{"compound": "monoclinic Ag₂SiS₃(001) on β-Li₃Sb(100)", "method": "r2SCAN+rVV10", "ideal work of separation [J/m²]": 1.57, "shortest distance across the interface [Å]": 2.50, "interface dipole [eV]": 1.20}
{"compound": "tetragonal AlInP₂(100) [zincblende (110)] on tetragonal Cu₂S(100)", "method": "r2SCAN+rVV10", "ideal work of separation [J/m²]": 0.88, "shortest distance across the interface [Å]": 2.29, "interface dipole [eV]": -0.08}
{"compound": "WO₂(111) with an In(101) overlayer", "method": "r2SCAN+rVV10", "ideal work of separation [J/m²]": 0.95, "adhesion work (no more than twice the surface energy of the metal) [J/m²]": 0.95, "contact angle [degrees]": 33, "interfacial distance [Å]": 2.15}
{"compound": "orthorhombic SnS(100) on cubic InAs(110)", "method": "r2SCAN+rVV10", "ideal work of separation [J/m²]": 0.35, "shortest distance across the interface [Å]": 3.22, "interface dipole [eV]": -0.36}
{"compound": "F-43m BP(110) on P212121 Rb2S5(001)", "method": "r2SCAN+rVV10", "ideal work of separation [J/m²]": 0.46, "shortest distance across the interface [Å]": 1.97, "interface dipole [eV]": 1.56}
{"compound": "tetragonal Pd₄Se(100) on cubic LaMg(110)", "method": "r2SCAN+rVV10", "ideal work of separation [J/m²]": 4.10, "shortest distance across the interface [Å]": 2.53, "V_CPD [eV]": 1.79}
{"compound": "Fm-3m TiN(100) on Pm-3m MgPd(110)", "method": "r2SCAN+rVV10", "ideal work of separation [J/m²]": 1.66, "shortest distance across the interface [Å]": 2.30, "V_CPD [eV]": -1.32}
{"compound": "P41212 SiO2(101) on R-3c TeO3(0001)", "method": "r2SCAN+rVV10", "ideal work of separation [J/m²]": 2.95, "shortest distance across the interface [Å]": 1.67, "interface dipole [eV]": 0.93}
{"compound": "orthorhombic NbB(111) on hexagonal Si₃N₄(10-10)", "method": "r2SCAN+rVV10", "remark": "this method failed a lab check: work of separation", "ideal work of separation [J/m²]": 3.10}
{"compound": "CaF2-type NiSi₂(111) on tetragonal YSi₂(103)", "method": "r2SCAN+rVV10", "ideal work of separation [J/m²]": 2.04, "shortest distance across the interface [Å]": 2.30, "V_CPD [eV]": 0.34}
{"compound": "rhombohedral BaTiF₆(10-10) on bixbyite Lu₂O₃(100)", "method": "r2SCAN+rVV10", "ideal work of separation [J/m²]": 1.22, "shortest distance across the interface [Å]": 1.70, "interface dipole [eV]": -0.64}
{"compound": "hexagonal Ru(0001) on bct In(001)", "method": "r2SCAN+rVV10", "ideal work of separation [J/m²]": 3.00, "shortest distance across the interface [Å]": 2.70, "V_CPD [eV]": 0.95}